DFT results

zincblende GaAs (F-43m), Se substitutional on As, in its lowest form at each charge by DFT-r2SCAN -> diagonal component of the isotropic elastic dipole tensor, P11 = P22 = P33 (charge state +1, EF at VBM, positive for lattice expansion) 2.0 eV
Ge-I, As on a lattice site adjacent to As on a lattice site, in its lowest form at each charge by DFT-HSE06 (remark: the pair may not be bound) -> diagonal component of the isotropic elastic dipole tensor, P11 = P22 = P33 (charge state +2, EF at VBM, positive for lattice expansion) 2.8 eV
zinc-blende InP (F-43m), Bi on In's site, in its lowest form at each charge by DFT-HSE06 -> principal value of the isotropic elastic dipole tensor, P, for q = 0 (positive = expansive) 6.5 eV
zincblende AlAs (F-43m), interstitial Ca, in the lowest form on its migration path by DFT-HSE06 (remark: not checked against measurements) -> diagonal component of the isotropic elastic dipole tensor, P11 = P22 = P33 (charge state +2, EF at VBM, positive for lattice expansion) 10.7 eV
zincblende GaP (F-43m), Re substitutional on Ga, in its lowest form at each charge by DFT-r2SCAN (remark: not checked against measurements) -> diagonal component of the isotropic elastic dipole tensor, P11 = P22 = P33 (charge state +1, EF at VBM, positive for lattice expansion) 0.5 eV
zincblende ZnTe, Cu substitutional on Zn, in its lowest form at each charge by DFT-HSE06 (remark: not checked against measurements) -> diagonal component of the isotropic elastic dipole tensor, P11 = P22 = P33 (charge state -1, EF at VBM, positive for lattice expansion) -2.4 eV